First-principles data

[WC] HfSn2TiS8 (space group C2/m) (remark: doubtful: the gap is so narrow that the bands may be crossed or inverted): calculated smallest direct gap = 0.079 eV
[DFT-r2SCAN] InAlPSb (space group P-4m2): electron effective mass = 0.10 mₑ
[DFT (LDA)] Ca3STe2 (space group P-3m1): electron effective mass = 0.38 mₑ
[MACE-MPA-0 (machine-learned potential)] RuAl5 (space group P-3m1): min. optical phonon freq. at Γ (imag. as negative) = 61.63 cm-1
[GFN1-xTB (tight binding)] RuCu8 (space group I4/mmm) (remark: without LO-TO splitting): highest optical phonon frequency at Γ = 146 cm-1
[r2SCAN+D3(BJ)] C4H4I2ZnN2 (space group Imma), under 1.5 GPa: electron effective mass = 1.25 mₑ
[DFT-r2SCAN] Cd4SSe2Te (space group P-4m2), -0.5% uniaxial strain along [001]: electron effective mass = 0.10 mₑ
[DFT-r2SCAN] La10Ag8ZnCu (space group I4/mmm): density of states within about 0.4 eV of the Fermi energy = 0.970 states/eV per atom
[PET-OMat-S (machine-learned potential)] RuRhCo (space group P3m1): min. optical phonon freq. at Γ (imag. as negative) = 75.98 cm-1
[SG4] In2SnN (space group P63/mmc): volume = 19.5 Å3/atom
[WC] Mg2AgAlTe4 (space group I-42m) (remark: doubtful: it includes the strain energy of another functional's geometry): enthalpy of formation = -0.55 eV atom⁻¹
[DFT-PBEsol] NaLiMgZrSe4 (space group P2/m), -0.5% uniaxial strain along [100]: harmonic average of the effective mass of holes over crystal directions = 0.408 mₑ, strain energy Es = 0.140 meV/atom, uniaxial normal stress (compression negative) = -0.391 GPa
[DFT-PBEsol] Os4Al (space group I4/m): volume = 14.0 Å3/atom
[PET-OMat-S (machine-learned potential)] ZrTiFe2Ir2Al2 (space group P-4m2): C44 = 101.2 GPa, Voigt-Reuss-Hill Poisson ratio ν_VRH = 0.275, polycrystalline P-wave velocity = 5.732 km/s, vt (polycrystal) = 3.195 km/s, θD from elastic constants = 437.6 K
[PET-OMat-S (machine-learned potential)] Sc2ZrTaN4 (space group P2/m): volume = 11.4 Å3/atom
[HSE06+D3(BJ)] WSnS4 (space group Cm) (remark: doubtful: it includes the strain energy of another functional's geometry): enthalpy of formation = -0.38 eV atom⁻¹
[SCAN] B5SbAs4 (space group R3m): volume = 14.5 Å3/atom
[DFT-HSE06] CaMg5Se6 (space group C2/m): electron effective mass = 0.34 mₑ
[MACE-MPA-0 (machine-learned potential)] Ca2ScFe3O8 (space group Cm) (remark: without LO-TO splitting): highest optical phonon frequency at Γ = 574 cm-1
[HSE03] TiCrN (space group P4/nmm): calculated band-gap energy = 0.00 eV
[PET-MAD-S 1.6 (machine-learned potential)] Y2ScBN4 (space group Pmmm) (remark: without LO-TO splitting): highest optical phonon frequency at Γ = 670 cm-1
[PET-OMat-S (machine-learned potential)] DyCu2Sn2 (space group I4/mmm): volume = 20.7 Å3/atom
[DFT-r2SCAN] PbHg2SSe2 (space group Cmc21): volume = 31.2 Å3/atom
[GFN1-xTB (tight binding)] Pd8Ge (space group I4/mmm) (remark: doubtful: it relaxed to a cell whose proportions differ from the given one's by over 8%): min. optical phonon freq. at Γ (imag. as negative) = 57.47 cm-1
[PBE0] Sn4Pb2STe5 (space group P3m1), uniaxial [11-20] strain of +3%, laterally clamped: calculated smallest direct gap = 1.169 eV
[DFT-r2SCAN] Fe2CoPt3 (space group Cmmm), at 20 GPa: length of lattice vector a = 3.742 Å, lattice parameter b = 11.24 Å, c-axis length = 7.275 Å, calculated density = 16.41 g/cm3, mean NN distance = 2.597 Å, d_min(Pt–first shell) = 2.585 Å
[SevenNet-0 (machine-learned potential)] La2Pd4Ga3Si (space group P-4m2): G_VRH = 15.25 GPa, VRH Young's modulus = 43.51 GPa, C11 = 117.5 GPa, C12 = 76.20 GPa, C13 = 95.75 GPa, C33 = 130.7 GPa
[DFT-r2SCAN] Ti2PtAl3 (space group P63/mmc), biaxially strained by +3% in the (0001) plane (remark: doubtful): net magnetic moment μ = 0.48 μ_B/atom
[LDA+U] Cs2LiCrBr6 (space group P-3m1), UUD spin structure: net magnetic moment μ = 0.10 μ_B/atom
[DFT-PBEsol] Lu2ScAlO6 (space group C2/m), uniaxial [010] strain of -3%: electron effective mass = 0.58 mₑ
[DFT-HSE06] Zn2Hg2SSe3 (space group R3m): calculated smallest direct gap = 0.685 eV
[PBEsol+U] NaHoO2 (space group R-3m): net magnetic moment μ = 1.00 μ_B/atom